First-principles data

Formula	Space group	Functional	Result
SrIn₂As₂	P6₃/mmc	r2SCAN	shear modulus 33 GPa; Young modulus 81 GPa
HfAu2Zn	Fm-3m	r2SCAN	magnetic moment per atom 0.00 Bohr magnetons per atom